crystal  space group  theory  remark  energy of mixing from Na6CdCl8 and Li6CdCl8 in the Fm-3m structure [meV/atom]
Na$_2$Li$_4$CdCl$_8$  I4/mmm  DFT-LDA  doubtful: it includes the strain energy of another functional's geometry  24.82